Simulation summary

* Pb3ZrTi2O9 (Pmm2), (100) surface, ending in Pb3O3 over ZrTi2O6, from the bulk band edges: DFT-r2SCAN EA 2.5 eV
* SnB2O3F2 (P31m), (10-10) surface, ending in half a plane of SnO over BF, from the bulk band edges: DFT-HSE06 EA 1.4 eV